{"formula": "NiCr3(PO4)6", "sg": "P1", "xc": "r²SCAN+U", "electrons per atom (filled shells, O 2p)": 4.9, "band centre from the Fermi level (filled shells, O 2p) [eV]": -3.28}
{"formula": "cubic Pr3Au3Bi4", "sg": "I-43d", "xc": "r²SCAN+rVV10", "electrons per atom (filled shells, Pr 5d)": 2.2, "band centre from the valence band top (filled shells, Pr 5d) [eV]": -2.31, "electrons per atom (filled shells, Au 5d)": 9.6, "band centre from the valence band top (filled shells, Au 5d) [eV]": -4.89, "electrons per atom (filled shells, Bi 6s)": 1.7, "band centre from the valence band top (filled shells, Bi 6s) [eV]": -10.84}